DFT results

compound	space group	case	functional	shear modulus [GPa]	Young's modulus [GPa]
ZrTi₄N₅	C2/m	-	PBE	167	413
chalcopyrite InGaAs₂	-	-	r2SCAN+rVV10	37	93
elpasolite Cs₂NaInF₆	-	-	r²SCAN	21.9	56
LaTh2PS4	Pmc21	-	r²SCAN	38	98
EuZn₅	P6/mmm	-	r²SCAN	41	104
V₇O₃	C2/m	spin-restricted	r²SCAN	101	266
Ta2OsIr	I4/mmm	-	r²SCAN	81	222
Mg₂SeS	R-3m	-	r²SCAN	51	124
hexagonal La₂O₃	-	-	r2SCAN+rVV10	46	122
KVO₃	Pbcm	-	r²SCAN	12	31
Rb₂TlSb	Fm-3m	-	r2SCAN+rVV10	8	22
Li4Mg3B2	P-6m2	no spin	r²SCAN	16	41
ScNiSi₃	Cmmm	-	PBE	79	196
Hf₂InC MAX phase	-	-	r²SCAN	101.1	244
Ta₂ReB₆	P-6m2	-	PBE	240	567
LiBO	Pnma	-	PBE	110	266
Hf₂ZnC	Cmcm	-	r²SCAN	80.5	204
LiCaRh₂In₂	P2₁/m	-	r²SCAN	16	45
NaCl-type TmP	-	-	PBE	65	156
RbCo₂O₃(TeO₃)	R3	-	r2SCAN+rVV10	24	61
TiFeP	P-62m	-	r²SCAN	120	295
Ta₃Re₃BeSi₂	P-62m	-	r²SCAN	163.2	409
LaMgPd	P-62m	-	PBE	21	57
AlF3	Im-3	-	r²SCAN	70.5	147
GdNiSn	Pnma	-	r²SCAN	43	112
ScTaN₂	P6₃/mmc	-	r²SCAN	211	511
GdAgAu	I4mm	-	r²SCAN	32	86
Pd₂InBi₂	I4/mmm	-	r²SCAN	20	55
NaCoNiAs2	I-4m2	-	r²SCAN	37	93
EuTa₄C₃N₂	R-3m	-	r²SCAN	183	451
GdRu₂B₂	Fddd	-	r²SCAN	59	160
NaF2	C2/m	-	r2SCAN+rVV10	17.8	46.4